{"compound": "amorphous SiO2 with 4.1 OH per nm²", "system": "reaction O-H* + MoCl5 → O-MoCl4* + HCl at a full inhibitor layer of pivalic acid (bound by tBuCOOH + OH* → C5H9O2* + H2O; 2.8 per nm²), 1.45 nm² cell, gas at 10 Pa", "method": "transition-state theory on rev-vdW-DF2//r2SCAN+rVV10", "remark": "not checked against measurements; one patch of a glass that a learned potential made; the slab has a lower form; with estimated vibrations", "log k (base 10, k in s⁻¹) for the surface reaction from the adsorbed state at 400 °C": -1.1}
{"compound": "a-Al2O3 slab with 7.2 surface OH per nm²", "system": "reaction C3H7Cl2OSi* + H2 → C3H8Cl2OSi + H* at a full inhibitor layer of trichloro(propyl)silane (bound by Si(nPr)Cl3 + H* → SiC3H7Cl2* + HCl; 2.7 per nm²), in-plane cell area 1.11 nm², pressure of the gas 10 Pa", "method": "transition-state theory on rev-vdW-DF2//r2SCAN+rVV10", "remark": "r2SCAN+rVV10 missed its lab check on layers' densities and losses; one patch of a glass that a learned potential made; the slab has a lower form; with estimated vibrations", "log k (base 10, k in s⁻¹) for the surface reaction from the adsorbed state at 250 °C": -10.9}
{"compound": "amorphous HfO2 with 6.7 OH per nm²", "system": "reaction [C6H6N]* + HfCl4 → Cl* + [C6H6N]HfCl3 at a full inhibitor layer of aniline (bound by aniline + OH* → C6H6N* + H2O; 4.2 per nm²), 1.19 nm² cell, gas at 10 Pa", "method": "transition-state theory on HSE06-D3(BJ)//r2SCAN+rVV10", "remark": "not checked against measurements; from a constrained structure, not a true saddle; one patch of a glass that a learned potential made; with estimated vibrations", "log k (base 10, k in s⁻¹) for the surface reaction from the adsorbed state at 250 °C": 0.9}
{"compound": "amorphous Si3N4, surface groups: 4.3 NH2/nm² + 4.3 NH/nm²", "system": "reaction [C2H3O2]* + HfCp(NMe2)3 → NMe2* + [C2H3O2]Hf(C5H5)(NMe2)2 (HfCp(NMe2)3 = (cyclopentadienyl)tris(dimethylamido)hafnium) at a full inhibitor layer of acetic acid (bound by AcOH + NH2* → C2H3O2* + NH3; 4.3 per nm²), in-plane cell area 1.16 nm², pressure of the gas 10 Pa", "method": "transition-state theory on HSE06-D3(BJ)//r2SCAN+rVV10", "remark": "not checked against measurements; a higher saddle may lie on the way; its edge-sharing tetrahedra may be unusually reactive; one patch of a glass that a learned potential made; the slab has a lower form; with estimated vibrations", "log k (base 10, k in s⁻¹) for the surface reaction from the adsorbed state at 250 °C": -22.2}